DFT results

When the (0001) surface of Ta3GaC2 (P63/mmc) is calculated with r2SCAN (remark: on the Ta side of (0001), next to Ta), the r2SCAN energy of H₂O fragments coadsorbed on neighboring sites is -3.32 eV.
When the (110) surface of Li2RhBi (F-43m) is calculated with r2SCAN (remark: on (110), O next to Li, H to Rh), the r2SCAN energy of H₂O fragments coadsorbed on neighboring sites is -1.67 eV.
When the (0001) surface of Ta2AlB6 (P6/mmm) is calculated with r2SCAN (remark: on (0001), next to Al), the r2SCAN energy of H₂O fragments coadsorbed on neighboring sites is -2.06 eV.
When the (112) surface of Ac2Pd5Au (P4/mmm) is calculated with r2SCAN (remark: on (112), nearest to Pd), the r2SCAN energy of H₂O fragments coadsorbed on neighboring sites is -1.37 eV.
When the (111) facet of A15 AuNb₃ is calculated with r2SCAN (remark: on (111), next to Nb), the r2SCAN energy of H₂O fragments coadsorbed on neighboring sites is -2.36 eV.
We ran r2SCAN on the (100) surface of Ti3TaN4 (Pm-3m) (remark: on the TiTaN2 side of (100), O next to Ta, H to N) and found that its r2SCAN energy of H₂O fragments coadsorbed on neighboring sites is -0.82 eV.
When the (10-110) facet of TiHf₄N₅ (R-3m, rhombohedral) is calculated with r2SCAN (remark: on (1 0 −1 10), O next to Hf, H to N), the r2SCAN energy of H₂O fragments coadsorbed on neighboring sites is -1.18 eV.
We ran r2SCAN on the (001) facet of AuPdW₄Ta₂ (Pmma, orthorhombic) (remark: on (001), next to Au and Pd) and found that its r2SCAN energy of H₂O fragments coadsorbed on neighboring sites is 0.16 eV.
We ran r2SCAN on the (10-10) facet of SnZr₂N (P6₃/mmc, hexagonal) (remark: on (10−10), O next to Zr, H to N) and found that its r2SCAN energy of H₂O fragments coadsorbed on neighboring sites is -0.63 eV.
We ran r2SCAN on the (001) facet of Ir₂CoMo (Cmcm, orthorhombic) (remark: on (001), O next to Mo, H to Co, Ir and Mo) and found that its r2SCAN energy of H₂O fragments coadsorbed on neighboring sites is -1.20 eV.